## CaAsP in Pm
r²SCAN results
mean atomic volume: 21.8 Å3/atom

## Ru4Zn2SnGe in P4/mmm, neutral zinc-on-germanium antisite, 32-atom supercell, elemental reference states
rev-vdW-DF2 results
remark: doubtful: it includes the strain energy of another functional's geometry
E_form: 0.85 eV

## Sr2PbB3P3O15 in C2
MACE-MPA-0 (machine-learned potential) results
highest Γ-point phonon frequency of the simulation cell: 1137 cm⁻¹
enthalpy of mixing ΔH_mix from the P3221 end members PbBPO5 and SrBPO5: -0.325 meV atom⁻¹

## Ca2PdAu in P4/mmm, neutral gold vacancy, periodic cell with 32 atoms
HSE results
N(E) within ~0.4 eV of EF: 0.377 states/eV per atom

## LiZn2AlO4 in I-42m, silicon replacing aluminum, 1/5 substitution
r²SCAN results
remark: doubtful
ΔE_sub: 1.65 eV

## Ti2TaGe6 in C222
OFR2 results
remark: doubtful: it includes the strain energy of another functional's geometry
E_form: -0.35 eV/atom

## (101) CaIr2Zn4 surface in I4/mmm, 12.3-Å-thick slab
LDA results
N(E) within ~0.2 eV of EF: 0.538 states/eV per atom

## (110) SrY3In2 surface in Pmc21, 9.3-Å-thick slab
PET-OMAD-S (machine-learned potential) results
surface energy per unit area: 0.98 J/m²

## RbK2LaI6 in R3, neutral iodine vacancy (site 2 of 2), 30-atom supercell, elemental reference states
HSE results
remark: doubtful: it includes the strain energy of another functional's geometry
E_form: 3.55 eV

## Mg2CdHgTe4 in Amm2, iodine replacing tellurium (next to 1 Cd, 1 Hg and 2 Mg), 1/16 substitution
rVV10 results
remark: doubtful: it includes the strain energy of another functional's geometry
ΔE_sub: -0.02 eV

## calcium molybdate (CaMoO4) in I41/amd, (110) face, 5.2-Å-thick slab
GGA-PBEsol results
electron affinity (EA): 3.65 eV

## SrLaIn in P63/mmc
GGA-PBEsol results
E_form: -0.39 eV/atom